Simulation summary

Task: estimate the optB88-vdW//rev-vdW-DF2 result for the elementary step SiHF$_{2}$* + * → SiHF* + F* on tetragonal MoSi$_{2}$(112) with Si termination (remark: the same calculation in rev-vdW-DF2 missed its lab check; the saddle is mainly another motion than the bond's breaking).
Answer: forward barrier E$_{a}$,fwd, referenced to the adsorbed reactant 0.47 eV

Task: estimate the RPBE//rev-vdW-DF2 result for the reaction Rh(C2H4)2(Cp)* → Rh(C2H4)2* + (Cp)* on Rh(111) precovered with 12.7 H per nm² (A = 1.57 nm²) (remark: DFT didn't follow the whole path; the saddle is mainly another motion than the bond's breaking; the reactant is unbound in this method, so this means little).
Answer: forward barrier E$_{a}$,fwd, referenced to the adsorbed reactant 0.65 eV

Task: estimate the rev-vdW-DF2 result for the decomposition SiCl$_{2}$I$_{2}$* → SiClI$_{2}$* + Cl* over Si-terminated PtSi(011), indexed with b < a < c (remark: this method missed its lab check; a pose with a barely broken bond is lower; further bonds break past the saddle).
Answer: forward barrier E$_{a}$,fwd, referenced to the adsorbed reactant 0.29 eV

Task: estimate the rev-vdW-DF2 result for the reaction Ru(C2H5)* → Ru* + C2H5* on Ru(10-15) (remark: this method missed its lab check).
Answer: forward barrier E$_{a}$,fwd, referenced to the adsorbed reactant 0.49 eV

Q: What does rev-vdW-DF2 give for the surface reaction CH$_{3}$Br_ads → CH$_{3}$_ads + Br_ads on single-crystal Mo(111) (remark: this method missed its lab check)?
A: The forward barrier E$_{a}$,fwd, referenced to the adsorbed reactant is 0.10 eV and the E$_{TS}$ − E(gas-phase reactant) is -0.64 eV.

Task: estimate the rev-vdW-DF2 result for the reaction Rh(CH2CHCH2)* → Rh(CH2CCH2)* + H* on Si-terminated MnP-type RhSi(011) (axes b < a < c) (remark: this method missed its lab check; the barrier may be too low, as DFT didn't follow the whole path).
Answer: forward barrier E$_{a}$,fwd, referenced to the adsorbed reactant 1.50 eV

Task: estimate the rev-vdW-DF2 result for the CH$_{3}$CCH_ads → CH$_{3}$CC_ads + H_ads step on the Ru/Si-terminated surface of CsCl-type RuSi(110) (remark: this method missed its lab check).
Answer: forward barrier E$_{a}$,fwd, referenced to the adsorbed reactant 0.90 eV and E$_{TS}$ − E(gas-phase reactant) -0.88 eV

Task: estimate the rev-vdW-DF2 result for the reaction CHCHCHCHCCHC* → CCHCHCHCCHC* + H* on Ni(111) (remark: this method missed its lab check).
Answer: forward barrier E$_{a}$,fwd, referenced to the adsorbed reactant 0.50 eV

Q: What does rev-vdW-DF2 give for the elementary step CH$_{3}$NH$_{2}$* + * → CH$_{3}$NH* + H* on tetragonal WSi$_{2}$(112) with Si termination (remark: this method missed its lab check)?
A: The forward barrier E$_{a}$,fwd, referenced to the adsorbed reactant is 0.90 eV and the E$_{TS}$ − E(gas-phase reactant) is -0.38 eV.

Task: estimate the optB88-vdW//rev-vdW-DF2 result for dissociation of adsorbed Ir(CH$_{2}$CHCHCH$_{2}$) into Ir* and CH$_{2}$CHCHCH$_{2}$* on Ir(111) (remark: the same calculation in rev-vdW-DF2 missed its lab check).
Answer: forward barrier E$_{a}$,fwd, referenced to the adsorbed reactant 1.10 eV

Q: What does optB88-vdW//rev-vdW-DF2 give for the reaction SiCl$_{2}$N(CH$_{3}$)$_{2}$* → N(CH$_{3}$)$_{2}$* + SiCl$_{2}$* on Si-terminated IrSi(011) (axes b < a < c) (remark: the same calculation in rev-vdW-DF2 missed its lab check)?
A: The forward barrier E$_{a}$,fwd, referenced to the adsorbed reactant is 0.50 eV.

Q: What does RPBE//rev-vdW-DF2 give for the bond-breaking step that turns adsorbed Al(CH$_{3}$)F into adsorbed Al(CH$_{3}$) plus fluorine adatom on Al/Ni-terminated NiAl(110) (remark: the top lies below the separated reactants or products)?
A: The forward barrier E$_{a}$,fwd, referenced to the adsorbed reactant is 0.64 eV.

Q: What does optB88-vdW//rev-vdW-DF2 give for the carbon-depositing step COH* → OH* + C* on the (110) face of tungsten (remark: the same calculation in rev-vdW-DF2 missed its lab check)?
A: The forward barrier E$_{a}$,fwd, referenced to the adsorbed reactant is 0.70 eV.

Task: estimate the r2SCAN+rVV10//rev-vdW-DF2 result for the bond-breaking step that turns adsorbed BBB into adsorbed B2 plus boron adatom on Ni/Si-terminated NiSi(111) (remark: the same calculation in rev-vdW-DF2 missed its lab check; the surface itself rearranges; the saddle has no imaginary mode on a rigid slab; the barrier may be too low, as DFT didn't follow the whole path).
Answer: forward barrier E$_{a}$,fwd, referenced to the adsorbed reactant 0.77 eV

Task: estimate the optB88-vdW//rev-vdW-DF2 result for the surface reaction CH$_{3}$CH$_{2}$OH_ads → CH$_{3}$CH$_{2}$O_ads + H_ads on single-crystal Cu(111) (remark: the same calculation in rev-vdW-DF2 missed its lab check).
Answer: forward barrier E$_{a}$,fwd, referenced to the adsorbed reactant 1.16 eV and E$_{TS}$ − E(gas-phase reactant) 0.61 eV

Q: What does RPBE//rev-vdW-DF2 give for the reaction Ta(HBr)(NH)* → Ta(NH)* + HBr* on N-terminated ε-TaN(10-11)?
A: The forward barrier E$_{a}$,fwd, referenced to the adsorbed reactant is 0.29 eV.

Task: estimate the optB88-vdW//rev-vdW-DF2 result for SiHCH$_{3}$(a) → CH$_{3}$(a) + SiH(a) on the Si-terminated (111) surface of TiSi$_{2}$ with the C54 structure (remark: the same calculation in rev-vdW-DF2 missed its lab check).
Answer: forward barrier E$_{a}$,fwd, referenced to the adsorbed reactant 1.42 eV

Task: estimate the RPBE//rev-vdW-DF2 result for SiHF$_{2}$* → SiF$_{2}$* + H* on the Si-terminated NiSi$_{2}$(111) surface.
Answer: forward barrier E$_{a}$,fwd, referenced to the adsorbed reactant 0.93 eV

Q: What does RPBE//rev-vdW-DF2 give for the reaction C6H6* → cyclo[CCHCHCHCHCH]* + H* on Mo/N-terminated β-Mo2N(001)?
A: The forward barrier E$_{a}$,fwd, referenced to the adsorbed reactant is 1.17 eV and the E$_{TS}$ − E(gas-phase reactant) is 0.27 eV.

Task: estimate the RPBE//rev-vdW-DF2 result for the reaction SiH3CH3* → SiH2CH3* + H* on Si-terminated TiSi(210) (axes b < c < a).
Answer: forward barrier E$_{a}$,fwd, referenced to the adsorbed reactant 0.30 eV and E$_{TS}$ − E(gas-phase reactant) -0.08 eV

Task: estimate the RPBE//rev-vdW-DF2 result for the bond-breaking step that turns adsorbed CNH into adsorbed CN plus hydrogen adatom on N/Ti-terminated TiN(100).
Answer: forward barrier E$_{a}$,fwd, referenced to the adsorbed reactant 0.51 eV

Task: estimate the optB88-vdW//rev-vdW-DF2 result for the reaction AlH2(MeCp)* → AlH2* + (MeCp)* on Al/Sc-terminated Al3Sc(111) (remark: the same calculation in rev-vdW-DF2 missed its lab check; DFT didn't follow the whole path).
Answer: forward barrier E$_{a}$,fwd, referenced to the adsorbed reactant 0.23 eV and E$_{TS}$ − E(gas-phase reactant) -1.58 eV